We ran rev-vdW-DF2 on atomic Si adsorbed on Rh(111) precovered with 10.2 Si per nm² (1.57 nm² cell) (remark: this method missed its lab check on clean surfaces; the surface itself rearranges; an adsorbed state may be short-lived) and found that its formation energy (against SiH4(g) and H2(g)) is -0.71 eV. When an O vacancy in amorphous In-Ga-Zn oxide (In:Ga:Zn = 5:1:6) (mean over 3 sites with 1 In + 1 Ga + 2 Zn around the O site, Fermi level at the conduction band minimum, against ½O2) is calculated with HSE (remark: a learned potential made the glass; not checked against measurements; some of its traps are shallow in r2SCAN, and may ionise in a larger cell), the formation energy (charge 0) is 3.47 eV. When chlorine substituting for oxygen in amorphous In2O3 (on a threefold O site with In neighbors at 2.09, 2.14 and 2.17 Å in the pristine host, Fermi energy at the conduction band edge, with respect to ½Cl2 and ½O2) is calculated with DD-PBE0 (remark: a learned potential made the glass; not checked against measurements; one site in one model), the formation energy (charge +1) is 0.74 eV. We ran r²SCAN on amorphous indium zinc oxide (In:Zn = 1:3 in atomic ratio) with interstitial chlorine (at a site where it rests at charge -1 as a chloride ion, with Cl bonded to Zn at 2.26 Å, Zn at 2.62 Å, Zn at 2.79 Å, In at 2.83 Å, Fermi level at the conduction band minimum, against ½Cl2) (remark: a learned potential made the glass; not checked against measurements; one site in one model; includes a lasting rearrangement of the glass) and found that its formation energy (charge -1) is -0.25 eV.